monoclinic AuPTe (Cm), uniaxial [010] strain of +1.2% by HSE06 -> computed energy gap 0.00 eV
tetragonal Ca-Ga-Pb compound Ca5Ga4Pb (P4/mmm) by GGA-PBEsol -> atomic volume 24.6 Å3/atom
tetragonal Ni9AuSi2 (nickel gold silicide) (P4/mmm) by r²SCAN -> computed energy gap 0.00 eV
Sn7Se6Te (C2/m) by PET-OMat-S (machine-learned potential) -> E_form -0.42 eV atom⁻¹
hexagonal RbKNaSb (rubidium potassium sodium antimonide) (P-6m2) by PBEsol+D3+SOC (remark: doubtful: the gap is so narrow that the bands may be crossed or inverted) -> computed minimum vertical band gap 0.138 eV
CoNi3GeSi3 (R3) by SevenNet-l3i5 (machine-learned potential) -> wavenumber of the lowest-lying optical phonon at the Brillouin zone centre (negative if imaginary) 87.64 cm^-1
MgGa2Se2S2 (C2) by DD-r²SCANH -> computed minimum vertical band gap 3.078 eV
triclinic B7N3Sb2As2 (P1) by r²SCAN -> directionally averaged hole effective mass (harmonic mean) 0.396 m_0, median optical excitation energy 5.856 eV
α-tetrathiafulvalene (C6H4S4) (P21/c), at a pressure of 2 GPa by DD-r²SCANH -> computed energy gap 2.61 eV
triclinic BiSn2SbTe5 (P1), P1 configuration, 33% heteroatomic pairs by r²SCAN -> atomic volume 34.8 Å3/atom
trigonal ordered Ga0.875Al0.125S (P3m1), -1% equibiaxial strain in (0001) by rVV10 -> computed minimum vertical band gap 1.440 eV
PbHgZn2Te4 (P3m1) by PET-MAD-S 1.6 (machine-learned potential) -> C11 57.13 GPa, C12 26.50 GPa, C13 24.37 GPa, C33 74.92 GPa, C44 -5.41 GPa